Computed values

According to r²SCAN+rVV10//rev-vdW-DF2, Ru(hfac)2(CO)2 adsorbed on Ru(0001) precovered with 0.6 hfac per nm² (1.59 nm² cell, hfac: hexafluoroacetylacetonate) (remark: the same calculation in rev-vdW-DF2 missed its lab check on clean surfaces; an adsorbed state may be short-lived) has an adsorption energy E_ads (negative = bound) of -4.45 eV and a ΔΔE_ads vs. clean surface (positive = weaker binding) of 0.01 eV.
At the r²SCAN+rVV10 level, SiH₂Cl₂ adsorbed on hydroxylated MgO(111), with 13.1 bridging OH per nm² (undissociated, 1.09 molecules/nm²) (remark: not checked against measurements; at best metastable, as a reacted form is lower in r2SCAN+rVV10; a bond of the surface opens) shows an adsorption energy (negative if bound) of -0.84 eV.
At the r²SCAN+rVV10//rev-vdW-DF2 level, Al(N(CH3)2)3 adsorbed on Al/Ni-terminated NiAl(110) precovered with 21.9 Ni per nm² (1.64 nm² cell) (remark: the same calculation in rev-vdW-DF2 missed its lab check on clean surfaces; may include the slab's own magnetism; the program warned about an electronic state) shows an adsorption energy E_ads (negative = bound) of -4.25 eV and a ΔΔE_ads vs. clean surface (positive = weaker binding) of -1.50 eV.
At the HSE06-D3//r²SCAN+rVV10 level, Sn(NMe2)4 adsorbed on α-cristobalite SiO2(101) with 4.9 F per nm² (undissociated, 0.61 molecules/nm²) (remark: not checked against measurements) shows an adsorption energy (negative if bound) of -0.75 eV.